crystal	space group	system	functional	remark	result
beta-GaSe	-	gallium 2p3/2 core state	HSE06	-	binding energy from the valence band top 1114.23 eV
monoclinic ordered Y2Te0.5Se2.5	C2/m	absolute temperature 300 K	r²SCAN+rVV10	-	lattice thermal conductivity within one 100 nm grain (a) 1.8 W/(m K); lattice thermal conductivity within one 100 nm grain (b) 3.7 W/(m K); lattice thermal conductivity within one 100 nm grain (c) 1.5 W/(m K)
CsAlH4	Pnma	holes	HSE06 + SOC	The holes are so heavy that they may hop rather than move in bands, which the calculation assumes	Seebeck coefficient at 900 K (doping 1e+18 per cm³) 854 μV/K; Seebeck coefficient at 900 K (doping 1e+19 per cm³) 656 μV/K; Seebeck coefficient at 900 K (doping 1e+20 per cm³) 458 μV/K; Seebeck coefficient at 900 K (doping 1e+21 per cm³) 258 μV/K
Ag2SO4	I-42m	holes	r²SCAN + SOC	-	Seebeck coefficient at 300 K (doping 1e+18 per cm³) 515 μV/K; Seebeck coefficient at 300 K (doping 1e+19 per cm³) 319 μV/K; Seebeck coefficient at 300 K (doping 1e+20 per cm³) 140 μV/K; Seebeck coefficient at 300 K (doping 1e+21 per cm³) 38 μV/K
LaAlSe2	Pm	-	r²SCAN	-	rms displacement along one axis at 0 K (La) 0.035 Å; rms displacement along one axis at 0 K (Al) 0.057 Å; rms displacement along one axis at 0 K (Se) 0.043 Å
CsLaZnTe3	Cmcm	electrons	r²SCAN + SOC	-	Seebeck coefficient at 300 K (doping 1e+18 per cm³) -503 μV/K; Seebeck coefficient at 300 K (doping 1e+19 per cm³) -308 μV/K; Seebeck coefficient at 300 K (doping 1e+20 per cm³) -130 μV/K; Seebeck coefficient at 300 K (doping 1e+21 per cm³) -26 μV/K
hexagonal WRu7	P-6m2	absolute temperature 600 K	r²SCAN	-	median free path (heat carriers) 14 nm; median speed (heat carriers) 2.3 km/s; median lifetime (heat carriers) 7.1 ps
triclinic CeHf3O8	P-1	-	r²SCAN	-	strongest infrared line 300 cm-1; strongest infrared line's intensity 2157 km/mol; total infrared intensity 13587 km/mol; highest polar longitudinal frequency 743 cm-1